First-principles data

MgCa<sub>2</sub>F<sub>6</sub> [P4<sub>2</sub>/mnm]
functional: DFT (r2SCAN)
per-atom electron population of the occupied F(2p) states: 5.8
F 2p-band center vs. VBM (occupied states): -1.14 eV

CuRh<sub>5</sub>Mg<sub>2</sub>Si<sub>2</sub> [P4/mbm]
functional: DFT (r2SCAN)
per-atom electron population of the occupied Rh(4d) states: 8.6
occupied Rh 4d band centre relative to E<sub>F</sub>: -2.69 eV
per-atom electron population of the occupied Cu(3d) states: 9.7
occupied Cu 3d band centre relative to E<sub>F</sub>: -2.24 eV
per-atom electron population of the occupied Si(3p) states: 2.8
occupied Si 3p band centre relative to E<sub>F</sub>: -4.73 eV